Calculations on Ga₂SiO₅ in #58 with r²SCAN yield a volume of 11.6 Å³/atom.
Calculations on Ag₄BaTe₃ in #63 with r2SCAN+rVV10 yield a volume of 27.7 Å³/atom.
With r2SCAN+U, we obtain for MnGaGeO5 in Pnnm a volume of 12.7 Å³/atom.
Calculations on MgPd5Te in P4/mmm with r²SCAN yield a volume of 17.0 Å³/atom.